Computed values

Crystal; System; Functional; Remark; Energy difference from the polar Pca2_1 phase, E − E(Pca2_1) [meV per formula unit]
Gd-doped tetragonal (P42/nmc) ZrO₂ with Gd on 12.5% of cation sites and compensating vacancies on 3.12% of O sites; fully relaxed, single Zr₂₈Gd₄O₆₂ SQS; HSE06 on r2SCAN+rVV10 geometries; "the same calculation in r2SCAN+rVV10 missed its lab check; a more distorted form of the stress-free polar phase is lower"; -43.8
tetragonal polymorph of HfO₂ (P42/nmc) with 6.25% of its cation sites taken by In and 6.25% by Ta; fully relaxed, single Hf₂₈In₂Ta₂O₆₄ SQS; DFT-LDA; the same calculation in r2SCAN+rVV10 missed its lab check; 67.7
antipolar orthorhombic (Pbca) ZrO2 with Ti on 9.38% of the cation sites; stress-free, one quasi-random Zr29Ti3O64 cell; r2SCAN+rVV10; not checked against measurements; -6.2
tetragonal (P42/nmc) HfO2 with Al on 3.12% of the cation sites and F on 1.56% of the anion sites; stress-free, one quasi-random Hf31AlO63F cell; HSE06 on r2SCAN+rVV10 geometries; "the same calculation in r2SCAN+rVV10 missed its lab check; the tetragonal cell is distorted, and is tetragonal only on average"; 47.1
P42/nmc ZrO₂ containing 12.5 cation% Y, 6.25 cation% Ti and compensating vacancies on 3.12% of O sites; fully relaxed, single Zr₂₆Y₄Ti₂O₆₂ SQS; r2SCAN+rVV10; "this method missed its lab check; the polar phase is strongly distorted"; -29.9
monoclinic Hf₀.₅Zr₀.₅O₂, space group P21/c, with Y on 12.5% and Nb on 12.5% of cation sites; fully relaxed, single Hf₁₂Zr₁₂Y₄Nb₄O₆₄ SQS; r2SCAN+rVV10; not checked against measurements; -20.0
monoclinic (P21/c) HfO2 with Er on 18.8% of the cation sites and compensating vacancies on 4.69% of the O sites; stress-free, one quasi-random Hf26Er6O61 cell; HSE06 on r2SCAN+rVV10 geometries; "not checked against measurements; the polar phase is strongly distorted"; -28.5
monoclinic (P21/c) Hf0.5Zr0.5O2 with Al on 12.5% of the cation sites and Ta on 12.5% of the cation sites; stress-free, one quasi-random Hf12Zr12Al4Ta4O64 cell; DFT-LDA; not checked against measurements; -55.4
Er-doped monoclinic ZrO₂ (P21/c) with Er on 12.5% of cation sites and charge-compensating vacancies on 3.12% of O sites; fully relaxed, single Zr₂₈Er₄O₆₂ SQS; r²SCAN; "not checked against measurements; a more distorted form of the stress-free polar phase is lower"; -43.8
monoclinic HfO₂, space group P21/c; under no external stress; r2SCAN+rVV10; not checked against measurements; -44.2
Sm-doped tetragonal (P42/nmc) ZrO₂ with Sm on 12.5% of cation sites and compensating vacancies on 3.12% of O sites; fully relaxed, single Zr₂₈Sm₄O₆₂ SQS; r2SCAN+rVV10; "this method missed its lab check; a more distorted form of the stress-free polar phase is lower"; -56.3
monoclinic P21/c ZrO₂ doped with 12.5% Ti on the cation sites; fully relaxed, single Zr₂₈Ti₄O₆₄ SQS; r2SCAN+rVV10; not checked against measurements; -38.7